Calculated properties

We ran r²SCAN+rVV10 on a free-standing Hf0.5Zr0.5O2 slab (parent phase: monoclinic P21/c, orientation: (-111), cation layers: 5) (Hf planes alternating with Zr planes, HF coverage: 1 per 44 Å² cell on each face) (remark: not checked against measurements; sensitive to the arrangement of H) and found that its cation Bader charge averaged over cation layer 1 (layer 1 at the face with the higher vacuum level) is 2.66 e, its cation Bader charge averaged over cation layer 2 (layer 1 at the face with the higher vacuum level) is 2.67 e, its cation Bader charge averaged over cation layer 3 (layer 1 at the face with the higher vacuum level) is 2.66 e, its cation Bader charge averaged over cation layer 4 (layer 1 at the face with the higher vacuum level) is 2.67 e and its cation Bader charge averaged over cation layer 5 (layer 1 at the face with the higher vacuum level) is 2.66 e.
We ran r²SCAN+rVV10 on a free-standing (-101) film of 8 cation layers cut from monoclinic (P21/c) ZrO2 (with 1 × (O added as a peroxide) on each face per 35 Å² cell) (remark: not checked against measurements) and found that its cation Bader charge averaged over cation layer 1 (layer 1 at the face with the higher vacuum level) is 2.61 e, its cation Bader charge averaged over cation layer 2 (layer 1 at the face with the higher vacuum level) is 2.68 e, its cation Bader charge averaged over cation layer 3 (layer 1 at the face with the higher vacuum level) is 2.67 e, its cation Bader charge averaged over cation layer 4 (layer 1 at the face with the higher vacuum level) is 2.68 e, its cation Bader charge averaged over cation layer 5 (layer 1 at the face with the higher vacuum level) is 2.67 e and its cation Bader charge averaged over cation layer 6 (layer 1 at the face with the higher vacuum level) is 2.67 e.
When an isolated slab with 8 metal-atom layers built from bulk ferroelectric Pca21 HfO2 in the (011) orientation (c as the polar axis, biaxial strain of -3%, OH⁻/H⁺ adsorbed on the positive/negative polar surfaces, 1 each per 35 Å²) is calculated with r²SCAN+rVV10 (remark: not checked against measurements; it may have no barrier to the lower form; only metastable), the mean cation Bader charge QB in cation layer 1 from the positively polarised surface is 2.60 e, the mean cation Bader charge QB in cation layer 2 from the positively polarised surface is 2.62 e, the mean cation Bader charge QB in cation layer 3 from the positively polarised surface is 2.65 e, the mean cation Bader charge QB in cation layer 4 from the positively polarised surface is 2.64 e, the mean cation Bader charge QB in cation layer 5 from the positively polarised surface is 2.65 e and the mean cation Bader charge QB in cation layer 6 from the positively polarised surface is 2.65 e.
When free-standing wz-AlN(0001) (bulk space group P6_3mc, thickness of 6 cation layers) (2 each of Cl⁻ and H⁺ adsorbed on the positive and negative surfaces, respectively, per 2×2 cell of 33 Å²) is calculated with r²SCAN+rVV10 (remark: not checked against measurements), the mean cation Bader charge QB in cation layer 1 from the positively polarised surface is 2.41 e, the mean cation Bader charge QB in cation layer 2 from the positively polarised surface is 2.42 e, the mean cation Bader charge QB in cation layer 3 from the positively polarised surface is 2.42 e, the mean cation Bader charge QB in cation layer 4 from the positively polarised surface is 2.42 e, the mean cation Bader charge QB in cation layer 5 from the positively polarised surface is 2.42 e and the mean cation Bader charge QB in cation layer 6 from the positively polarised surface is 2.42 e.